Al3Ga3N2P3As in Cm was studied in PBEsol, where its energy of mixing from Ga6N2P3As and Al6N2P3As in the Cm structure equals 9.071 meV/atom.